Computed values

DFT (LDA) predicts that ZrVS₄ (P2/m, monoclinic) has a D(E) averaged from about 0.4 eV below to about 0.4 eV above EF of 0.611 states/eV per atom, a spin polarization near EF of 53.80 % and a largest atomic spin magnetic moment of 0.867 μ_B. HSEsol+SOC gives Sc₆Sn₂SiTe₃ (C2/m, monoclinic) (under 1 GPa) a D(E) averaged from about 0.4 eV below to about 0.4 eV above EF of 0.176 states/eV per atom. HSE03 gives Nb₃V₂Zn (Cmmm, orthorhombic) (remark: doubtful: it relaxed to a cell whose proportions differ from the given one's by over 8%) a D(E) averaged from about 0.4 eV below to about 0.4 eV above EF of 0.848 states/eV per atom, a highest phonon frequency at q = 0 for the cell used in the calculation of 274.3 cm^-1 and a ΔE_mix vs. Cmmm V₅Zn and Cmmm Nb₅Zn of 22.79 meV atom⁻¹. DFT (PBEsol) gives Pb₃Zn₂HgTe₆ (C2/m, monoclinic) (lattice parameters set to Pb₃Sn₂HgTe₆ values) a D(E) averaged from about 0.4 eV below to about 0.4 eV above EF of 0.266 states/eV per atom. BLYP gives MoRuNi₂ (C2/m, monoclinic) a D(E) averaged from about 0.4 eV below to about 0.4 eV above EF of 0.973 states/eV per atom. rev-vdW-DF2 predicts that La₂W₄Pb₃SiC₂ (I4mm, tetragonal) has a D(E) averaged from about 0.4 eV below to about 0.4 eV above EF of 0.630 states/eV per atom. HSE06+D3(BJ) gives ordered V₂Se₀.₇₅S₀.₂₅ (I4mm, tetragonal) a D(E) averaged from about 0.4 eV below to about 0.4 eV above EF of 0.453 states/eV per atom and a ΔE_mix vs. P4/nmm V₂S and P4/nmm V₂Se of 4.165 meV atom⁻¹. r2SCAN+rVV10 predicts that Sn2SiGe2 (Imm2) has a D(E) averaged from about 0.4 eV below to about 0.4 eV above EF of 0.071 states/eV per atom and a ΔE_mix vs. Imm2 Sn₂Si₃ and Imm2 Sn₂Ge₃ of 0.738 meV atom⁻¹. SCAN+rVV10 predicts that ordered Pb₂HgSeTe₀.₅S₁.₅ (C2, monoclinic) (lattice parameters set to Cd₄Hg₂Se₂TeS₃ values) has a D(E) averaged from about 0.4 eV below to about 0.4 eV above EF of 0.242 states/eV per atom. hybrid DFT (HSE06) predicts that Cd3HgSn4S4 (Cm) (+1% uniaxial strain along [001]) has a D(E) averaged from about 0.4 eV below to about 0.4 eV above EF of 0.154 states/eV per atom, an E_strain of 0.224 meV atom⁻¹ and a uniaxial stress (tension positive) of 0.270 GPa. rVV10 gives ordered Zr₀.₇₅Ti₀.₂₅Se₀.₅Te₁.₅ (P2/m, monoclinic) (under biaxial strain of +2% in the (001) plane, other dimensions fixed) a D(E) averaged from about 0.4 eV below to about 0.4 eV above EF of 0.400 states/eV per atom, an E_strain of 5.387 meV atom⁻¹ and a mean biaxial stress (tension positive) of 1.408 GPa. GAM gives alpha-ditantalum carbide a D(E) averaged from about 0.4 eV below to about 0.4 eV above EF of 0.253 states/eV per atom. hybrid DFT (HSE06) gives MoV₂ (I4₁/amd, tetragonal) a D(E) averaged from about 0.4 eV below to about 0.4 eV above EF of 0.451 states/eV per atom and a highest phonon frequency at q = 0 for the cell used in the calculation of 455.4 cm^-1. r2SCAN+D3(BJ) gives Mo₃PtS₇Te (P3m1, trigonal) a D(E) averaged from about 0.4 eV below to about 0.4 eV above EF of 0.245 states/eV per atom. DFT (PBEsol) predicts that ordered Ba₂Al₀.₅Ga₀.₅Te₄ (Pm, monoclinic) has a D(E) averaged from about 0.4 eV below to about 0.4 eV above EF of 0.083 states/eV per atom, a GH of 14.44 GPa, a Hill-averaged Young's modulus of 37.04 GPa, a highest phonon frequency at q = 0 for the cell used in the calculation of 334.2 cm^-1, a ΔE_mix vs. P21/m Ba₂AlTe₄ and P21/m Ba₂GaTe₄ of 0.020 meV atom⁻¹ and a νH of 0.282. DFT (PBEsol) gives Y4Cu2LiAgC2 (I4/mmm) a D(E) averaged from about 0.4 eV below to about 0.4 eV above EF of 0.740 states/eV per atom, a GH of 42.70 GPa, a Hill-averaged Young's modulus of 110.9 GPa, a highest phonon frequency at q = 0 for the cell used in the calculation of 718.2 cm^-1, a ΔE_mix vs. P4/mmm Y₂CuAgC and P4/mmm Y₂CuLiC of -5.251 meV atom⁻¹ and a νH of 0.299. r2SCAN+D3(BJ) predicts that In3GaPSb3 (Amm2) has a D(E) averaged from about 0.4 eV below to about 0.4 eV above EF of 0.093 states/eV per atom. DFT (PBEsol) predicts that Mg2CaBN3 (P63/mmc) (-1.5% biaxial strain in the (0001) plane) has a D(E) averaged from about 0.4 eV below to about 0.4 eV above EF of 0.195 states/eV per atom, an E_strain of 3.835 meV atom⁻¹ and a mean biaxial stress (tension positive) of -3.002 GPa. r2SCAN+rVV10 predicts that ordered PdSe₀.₇₅S₁.₂₅ (P3m1, trigonal) has a D(E) averaged from about 0.4 eV below to about 0.4 eV above EF of 0.331 states/eV per atom. TM gives ordered GeS₀.₅Se₁.₅ (P1̄, triclinic) a D(E) averaged from about 0.4 eV below to about 0.4 eV above EF of 0.333 states/eV per atom. optB88-vdW predicts that W₃ZnCd₂Al₆ (Fmmm, orthorhombic) has a D(E) averaged from about 0.4 eV below to about 0.4 eV above EF of 0.172 states/eV per atom and a ΔE_mix vs. I4/mmm WZnAl₂ and I4/mmm WCdAl₂ of 10.30 meV atom⁻¹. BEEF-vdW gives CoRuPd₂Si₂ (P4̄m2, tetragonal) a D(E) averaged from about 0.4 eV below to about 0.4 eV above EF of 0.776 states/eV per atom, a spin polarization near EF of -45.02 % and a largest atomic spin magnetic moment of 1.217 μ_B. HISS gives BaSrMn2Sn2Sb2 (Amm2) a D(E) averaged from about 0.4 eV below to about 0.4 eV above EF of 0.253 states/eV per atom, a spin polarization near EF of -0.52 %, a largest atomic spin magnetic moment of 4.654 μ_B and a ΔE_mix vs. Cmcm BaMnSnSb and Cmcm SrMnSnSb of 3.890 meV atom⁻¹. HLE17 predicts that NbWMoS₆ (Cm, monoclinic) has a D(E) averaged from about 0.4 eV below to about 0.4 eV above EF of 0.352 states/eV per atom. rev-vdW-DF2 gives Hf2Se2TeS (Pm) a D(E) averaged from about 0.4 eV below to about 0.4 eV above EF of 0.116 states/eV per atom. SG4 predicts that ordered VNi₂Al₁.₅Ga₁.₅ (I4/mmm, tetragonal) has a D(E) averaged from about 0.4 eV below to about 0.4 eV above EF of 0.525 states/eV per atom and a ΔE_mix vs. P4/mmm VNi₂Al₃ and P4/mmm VNi₂Ga₃ of -7.020 meV atom⁻¹. vdW-DF-cx predicts that W3SnS7Se (P3m1) has a D(E) averaged from about 0.4 eV below to about 0.4 eV above EF of 0.106 states/eV per atom. hybrid DFT (HSE06) gives WSbO₄ (Pnc2, orthorhombic) (lattice parameters set to WBiO₄ values) a D(E) averaged from about 0.4 eV below to about 0.4 eV above EF of 0.225 states/eV per atom. hybrid DFT (HSE06) gives Ta₃WO₆ (R3, rhombohedral) a D(E) averaged from about 0.4 eV below to about 0.4 eV above EF of 0.396 states/eV per atom. DFT (PBEsol) predicts that TaNb₂Sn₃Se₆ (P6̄2m, hexagonal) has a D(E) averaged from about 0.4 eV below to about 0.4 eV above EF of 0.420 states/eV per atom, a highest phonon frequency at q = 0 for the cell used in the calculation of 317.8 cm^-1 and a ΔE_mix vs. P6̄m2 TaSnSe₂ and P6̄m2 NbSnSe₂ of -0.561 meV atom⁻¹. hybrid DFT (HSE06) predicts that SrCaMg3Ga (R3m) has a D(E) averaged from about 0.4 eV below to about 0.4 eV above EF of 0.537 states/eV per atom, a highest phonon frequency at q = 0 for the cell used in the calculation of 280.9 cm^-1 and a ΔE_mix vs. R3̄m Ca₂Mg₃Ga and R3̄m Sr₂Mg₃Ga of 3.129 meV atom⁻¹. WC gives Nb₂CrMn₃ (P4/mmm, tetragonal) a D(E) averaged from about 0.4 eV below to about 0.4 eV above EF of 1.189 states/eV per atom.